DFT results

DFT (r2SCAN) gives a (100)-oriented tetragonal CuInSn surface (P4/nmm, no. 129) (film 6.7 angstroms in thickness) a work function of 4.3 eV.